Task: estimate the optB88-vdW result for tetragonal strontium disulfide (SrS2) (I4/mmm).
Answer: directional harmonic mean hole mass ⟨1/mh*⟩⁻¹ 0.845 m_e

Task: estimate the r²SCAN result for trigonal InAlSb2 (P3m1).
Answer: D_calc 4.958 g/cm3, average nearest-neighbor distance ⟨dNN⟩ 2.720 angstrom, unit cell dimension a 4.486 angstrom, cell parameter along the c axis 7.404 angstrom and mean interatomic distance between antimony and its 4 nearest neighbouring atoms 2.758 angstrom

Task: estimate the DFT-LDA result for Sn2SeS (Pmc21).
Answer: calculated energy band gap 0.56 eV

Task: estimate the GW (G0W0@PBEsol) result for cubic caesium lead fluoride.
Answer: calculated energy band gap 4.39 eV

Task: estimate the GGA-PBEsol result for monoclinic Sn2Pb2S2SeTe (Pm) (2 + 2 superlattice).
Answer: D_calc 6.767 g/cm3, average nearest-neighbor distance ⟨dNN⟩ 2.814 angstrom, unit cell dimension a 4.274 angstrom, b 4.212 angstrom, cell parameter along the c axis 12.58 angstrom and conventional unit cell angle β 91.05 deg

Task: estimate the r²SCAN result for PtPdGe2 (Pmc21) (remark: doubtful: it includes the strain energy of another functional's geometry).
Answer: ΔHf -0.46 eV/atom

Q: What does MACE-MPA-0 (machine-learned potential) give for orthorhombic Al3Ga3P2As4 (Pmn21) (2 + 2 superlattice)?
A: The ΔHf is -0.45 eV/atom.

Q: What does GGA-PBE give for orthorhombic MnFe2Co (Pmmm)?
A: The V/N is 11.4 Å³/atom.

Task: estimate the r²SCAN result for tetragonal SnSiO4 (P-421m).
Answer: ΔHf -2.29 eV/atom

Task: estimate the PW91 result for orthorhombic TaNbW4 (Cmmm) (1 + 1 superlattice).
Answer: calculated energy band gap 0.00 eV

Task: estimate the GGA-PBE result for rhombohedral Ga2NP (R3m).
Answer: density of states within about 0.4 eV of the Fermi energy 0.073 states/eV per atom

Q: What does r²SCAN give for trigonal MnCo2Ni (P3m1)?
A: The density of states within about 0.4 eV of the Fermi energy is 0.823 states/eV per atom, the DOS spin polarization near EF is -49.98 % and the largest on-site spin moment is 3.059 μB.

Task: estimate the PET-OMat-S (machine-learned potential) result for trigonal YAl2SiGe (P3m1) (1 + 1 superlattice).
Answer: VRH shear modulus G 40.46 GPa, VRH Young's modulus 102.0 GPa, highest Γ-point phonon frequency of the simulation cell 356.2 cm^-1, Poisson's ratio (Voigt–Reuss–Hill average) 0.260, longitudinal wave speed cL in a polycrystal 5.639 km s⁻¹ and aggregate shear-wave velocity VS 3.210 km s⁻¹

Task: estimate the MACE-MPA-0 (machine-learned potential) result for orthorhombic PtNiZn2 (Pmmm).
Answer: VRH shear modulus G 58.33 GPa, VRH Young's modulus 155.1 GPa and highest Γ-point phonon frequency of the simulation cell 202.4 cm^-1

Q: What does DFT-LDA give for hexagonal MoTaSe2S2 (P-6m2) (2 + 2 superlattice) (remark: doubtful)?
A: The density of states within about 0.4 eV of the Fermi energy is 0.368 states/eV per atom.

Q: What does GGA-PBE give for a nanosheet of SnSb2Te4 (remark: doubtful: it includes the strain energy of another functional's geometry)?
A: The ΔHf is -0.16 eV/atom.

Q: What does PBE+D3(BJ) give for a nanosheet of tungsten(IV) sulfide (WS2) (two layers, parallel, S over S)?
A: The calculated energy band gap is 1.67 eV.

Q: What does DFT-LDA give for NbMoSe2S2 (P-6m2) (4 + 4 superlattice) (remark: doubtful: it includes the strain energy of another functional's geometry)?
A: The ΔHf is -0.97 eV/atom.

Q: What does r²SCAN give for FeB-type TiSi (Pnma) (remark: doubtful: the average over energy may be far from the value at the Fermi level itself, and can even change the other way)?
A: The density of states within about 0.4 eV of the Fermi energy is 0.352 states/eV per atom.

Task: estimate the GGA-PBEsol result for orthorhombic Pd2SiGe (Pmc21) (1 + 1 superlattice).
Answer: ΔHf -0.55 eV/atom

Q: What does optB88-vdW give for orthorhombic PdNiSi2 (Pmmn)?
A: The V/N is 13.5 Å³/atom.

Q: What does GGA-PBEsol give for VNbCN (Pm)?
A: The mean interatomic distance between vanadium and its 6 nearest neighbouring atoms is 2.116 angstrom.

Task: estimate the PBE+D3(BJ) result for trigonal ZrTiSe4 (P-3m1).
Answer: bulk modulus B 39 GPa

Q: What does GGA-PBEsol give for rocksalt hafnium(III) nitride (Fm-3m)?
A: The density of states within about 0.4 eV of the Fermi energy is 0.306 states/eV per atom.

Task: estimate the DFT-LDA result for triclinic Pd2SnPtTe4 (P-1) (2 + 2 superlattice).
Answer: calculated energy band gap 0.00 eV

Q: What does PET-OMAD-S (machine-learned potential) give for monoclinic Sc2V2AlGaAs2 (P21) (2 + 2 superlattice)?
A: The ΔHf is -0.50 eV/atom.

Q: What does rSCAN give for TaNb3BiAsP2 (Pmm2) (1 + 1 superlattice)?
A: The density of states within about 0.4 eV of the Fermi energy is 0.344 states/eV per atom.

Task: estimate the DFT-LDA result for rhombohedral Y2ScInN4 (R-3m) (2 + 2 superlattice).
Answer: V/N 12.7 Å³/atom

Task: estimate the r²SCAN result for WReP2 (Pmm2).
Answer: density of states within about 0.4 eV of the Fermi energy 0.403 states/eV per atom

Task: estimate the WC result for trigonal CoNi2Cu3 (P3m1).
Answer: magnetic moment per atom 0.39 Bohr magnetons per atom

Task: estimate the MS2 result for tetragonal Cu2OS (P-4m2) (remark: doubtful: it includes the strain energy of another functional's geometry).
Answer: ΔHf -0.23 eV/atom

Q: What does HSE give for a sheet of C (two layers, parallel, C over a hollow) (remark: doubtful: it includes the strain energy of another functional's geometry)?
A: The adhesion energy between the two layers is -0.030 J/m².